First-principles data

bare m-ZrO2(-111) surface, W atom (in Cl5W; bonded to 5 Cl, and to O of the surface) of reacted WCl6 (split into Cl5W (on O and Zr) and Cl (on Zr)), 0.75 nm⁻² coverage by PBEsol ΔSCF on r2SCAN+rVV10 geometries (remark: its lab check passed, but had no case like this; its calibration, in a metal, may not carry over; other products may be lower; less sure, as electrons probably drifted into a level that the hole pulls down; functionals disagree widely; less sure for a transition metal in a compound) => W 4f7/2 core-level binding energy (CLBE, from the surface's pre-adsorption vacuum level, aligned to one measured peak) 40.73 eV
clean W(110) surface, surface W atom (bonded to 10 W, and to N of the adsorbate; 0.2 Å above the adsorbate-free surface's top heavy atom; one of 3 alike) beside intact adsorbed Ti(NMe2)4, 0.88 nm⁻² coverage by r2SCAN ΔSCF on r2SCAN+rVV10 geometries (remark: its lab check passed, but had no case like this; at best metastable, as a reacted form is lower) => EB(W 4f7/2) (EF = 0, calibrated to one experimental line) 31.29 eV, tungsten 4f7/2 core-electron binding energy shift (ΔCEBE) from the same level in the substrate -0.10 eV, W 4f7/2 CLS in the initial-state approximation, relative to the substrate peak -0.02 eV, W 4f7/2 final-state shift vs. the substrate line -0.08 eV
clean Ir(111) surface, W atom (bonded to 6 Cl, and to Ir of the surface) of intact adsorbed WCl6, 0.98 nm⁻² coverage by PBEsol ΔSCF on r2SCAN+rVV10 geometries (remark: its lab check passed, but had no case like this; its calibration, in a metal, may not carry over; at best metastable, as a reacted form is lower; less sure for a transition metal in a compound) => EB(W 4f7/2) (EF = 0, calibrated to one experimental line) 32.97 eV
W(001)/o-Hf0.5Zr0.5O2/W(001) heterostructure with excess O at an areal density of 6.0 nm⁻², W atom (bonded to 12 W at 2.61 to 3.30 Å; 3.4 Å from the defect's centre; 1.5 Å into the electrode from the electrode's outer plane that the polarization points towards) at Al on W's site (0.6 Å outside the electrode's outer plane that the polarization points towards) in a stack by r2SCAN ΔSCF (remark: atoms' shifts narrowly missed their lab check; one small model of the interface; the stack has a lower, rebuilt form) => W 4f7/2 core-electron binding energy (CEBE) from the Fermi level, with one-line calibration to experiment 30.92 eV, shift in the tungsten 4f binding energy from its average in the interior of the electrode in the structure without the defect -0.06 eV